V5SiC2 (space group I4/mcm) was studied in r2SCAN, where its E_f equals -0.61 eV atom⁻¹. Within r2SCAN+rVV10, ReGa31Sb24As8 (space group Cm) is found to have an E_f of -0.20 eV atom⁻¹.